First-principles data

- TiSi2(001) (C54, bare) vs. SiO2 (amorphous, 4.1 OH/nm²), initial uptake of (cyclopentadienyl)tris(dimethylamido)hafnium with no inhibitor, precursor pressure at the surface 10 Pa: transition-state theory on r2SCAN+rVV10 (no better than guessing on published processes) (remark: this method missed its lab check on sticking probabilities; first steps on ideal surfaces, not a film's selectivity; one patch of a glass that a learned potential made; the slab has a lower form; this approach missed its lab check on selectivity; uptake on TiSi2(001) may be too high) log10(rate on TiSi2(001) / rate on SiO2) at 150 °C 0.0, log10(rate on TiSi2(001) / rate on SiO2) at 250 °C 0.0